{"compound": "V3Ir2Pt", "space_group": "Imma", "method": "DFT (r2SCAN)", "plasma frequency [eV]": 4.17, "rms Fermi velocity [×10⁵ m/s]": 3.54, "resistivity times mean free path [×10⁻¹⁶ Ω m²]": 11.5, "lowest plasma frequency [eV]": 3.42, "highest plasma frequency [eV]": 5.14, "resistivity times mean free path along best axis [×10⁻¹⁶ Ω m²]": 7.40}
{"compound": "HfCuZn", "space_group": "#71", "method": "DFT (r2SCAN)", "plasma frequency [eV]": 5.25, "rms Fermi velocity [×10⁵ m/s]": 4.84, "resistivity times mean free path [×10⁻¹⁶ Ω m²]": 9.12, "lowest plasma frequency [eV]": 4.11, "highest plasma frequency [eV]": 6.87, "resistivity times mean free path along best axis [×10⁻¹⁶ Ω m²]": 5.59}
{"compound": "Ca8B3N8", "space_group": "#12", "method": "DFT (r2SCAN)", "plasma frequency [eV]": 0.78, "rms Fermi velocity [×10⁵ m/s]": 1.90, "resistivity times mean free path [×10⁻¹⁶ Ω m²]": 219, "lowest plasma frequency [eV]": 0.68, "highest plasma frequency [eV]": 0.88, "resistivity times mean free path along best axis [×10⁻¹⁶ Ω m²]": 143}
{"compound": "Ta4Nb5In", "space_group": "#123", "method": "DFT (r2SCAN)", "plasma frequency [eV]": 5.23, "rms Fermi velocity [×10⁵ m/s]": 4.44, "resistivity times mean free path [×10⁻¹⁶ Ω m²]": 8.41, "lowest plasma frequency [eV]": 2.30, "highest plasma frequency [eV]": 6.19, "resistivity times mean free path along best axis [×10⁻¹⁶ Ω m²]": 6.08}
{"compound": "CoAgZn2", "space_group": "P4/mmm", "method": "DFT (r2SCAN)", "plasma frequency [eV]": 5.24, "rms Fermi velocity [×10⁵ m/s]": 7.35, "resistivity times mean free path [×10⁻¹⁶ Ω m²]": 14.5, "lowest plasma frequency [eV]": 3.98, "highest plasma frequency [eV]": 5.77, "resistivity times mean free path along best axis [×10⁻¹⁶ Ω m²]": 12.3}
{"compound": "La2ZrCu", "space_group": "#65", "method": "DFT (r2SCAN)", "plasma frequency [eV]": 2.33, "rms Fermi velocity [×10⁵ m/s]": 2.51, "resistivity times mean free path [×10⁻¹⁶ Ω m²]": 25.3, "lowest plasma frequency [eV]": 2.21, "highest plasma frequency [eV]": 2.39, "resistivity times mean free path along best axis [×10⁻¹⁶ Ω m²]": 21.8}
{"compound": "TiNbMoAl", "space_group": "P4mm", "method": "DFT (r2SCAN)", "plasma frequency [eV]": 2.86, "rms Fermi velocity [×10⁵ m/s]": 3.75, "resistivity times mean free path [×10⁻¹⁶ Ω m²]": 24.9, "lowest plasma frequency [eV]": 2.58, "highest plasma frequency [eV]": 3.00, "resistivity times mean free path along best axis [×10⁻¹⁶ Ω m²]": 24.0}
{"compound": "GeVO2", "space_group": "#12", "method": "r2SCAN+U", "plasma frequency [eV]": 5.50, "rms Fermi velocity [×10⁵ m/s]": 10.5, "resistivity times mean free path [×10⁻¹⁶ Ω m²]": 17.6, "lowest plasma frequency [eV]": 1.10, "highest plasma frequency [eV]": 6.86, "resistivity times mean free path along best axis [×10⁻¹⁶ Ω m²]": 11.7}
{"compound": "CuAgAuZn", "space_group": "#119", "method": "DFT (r2SCAN)", "plasma frequency [eV]": 9.22, "rms Fermi velocity [×10⁵ m/s]": 13.4, "resistivity times mean free path [×10⁻¹⁶ Ω m²]": 7.84, "lowest plasma frequency [eV]": 9.15, "highest plasma frequency [eV]": 9.34, "resistivity times mean free path along best axis [×10⁻¹⁶ Ω m²]": 7.55}
{"compound": "ordered Na0.8Li0.2Bi", "space_group": "#123", "method": "r2SCAN+rVV10", "plasma frequency [eV]": 7.27, "rms Fermi velocity [×10⁵ m/s]": 12.9, "resistivity times mean free path [×10⁻¹⁶ Ω m²]": 13.1, "lowest plasma frequency [eV]": 2.42, "highest plasma frequency [eV]": 8.73, "resistivity times mean free path along best axis [×10⁻¹⁶ Ω m²]": 9.40}
{"compound": "Ni5Si3", "space_group": "#65", "method": "DFT (r2SCAN)", "plasma frequency [eV]": 5.30, "rms Fermi velocity [×10⁵ m/s]": 5.41, "resistivity times mean free path [×10⁻¹⁶ Ω m²]": 9.78, "lowest plasma frequency [eV]": 4.62, "highest plasma frequency [eV]": 6.04, "resistivity times mean free path along best axis [×10⁻¹⁶ Ω m²]": 7.50}
{"compound": "GdLuCu2Ge2", "space_group": "#156", "method": "DFT (r2SCAN)", "plasma frequency [eV]": 2.08, "rms Fermi velocity [×10⁵ m/s]": 4.55, "resistivity times mean free path [×10⁻¹⁶ Ω m²]": 55.4, "lowest plasma frequency [eV]": 0.90, "highest plasma frequency [eV]": 2.47, "resistivity times mean free path along best axis [×10⁻¹⁶ Ω m²]": 39.7}